DFT results

| compound | space group | system | theory | remark | result |
|---|---|---|---|---|---|
| titanium disilicide | Fddd | silicon vacancy, with a the shortest axis and c the longest | RPBE + dilute-defect thermodynamics with r2SCAN vibrations | the same calculation in r2SCAN missed its lab check on diffusion in compounds | log10 of the equilibrium defect concentration per lattice site at 400 °C in the stoichiometric crystal -15.8; base-10 logarithm of the equilibrium number of defects per lattice site at 400 °C in off-stoichiometric material with 0.2 at.% excess silicon -20.8; base-10 logarithm of the equilibrium number of defects per lattice site at 400 °C in off-stoichiometric material with 0.2 at.% excess titanium -11.4 |
| dihafnium silicide | I4/mcm | hafnium on the silicon site | PBEsol + dilute-defect thermodynamics with r2SCAN vibrations | not checked against measurements | log10 of the equilibrium defect concentration per lattice site at 400 °C in the stoichiometric crystal -23.3; base-10 logarithm of the equilibrium number of defects per lattice site at 400 °C in off-stoichiometric material with 0.2 at.% excess hafnium -2.7; base-10 logarithm of the equilibrium number of defects per lattice site at 400 °C in off-stoichiometric material with 0.2 at.% excess silicon -39.2 |
| Al2Ti | Cmmm | aluminum vacancy, site of multiplicity 2 and symmetry mmm, lowest such form found, with the a axis shorter than b | RPBE + dilute-defect thermodynamics with r2SCAN vibrations | the same calculation in r2SCAN missed its lab check on diffusion in compounds | log10 of the equilibrium defect concentration per lattice site at 400 °C in the stoichiometric crystal -11.8; base-10 logarithm of the equilibrium number of defects per lattice site at 400 °C in off-stoichiometric material with 0.2 at.% excess aluminum -13.5; base-10 logarithm of the equilibrium number of defects per lattice site at 400 °C in off-stoichiometric material with 0.2 at.% excess titanium -10.1 |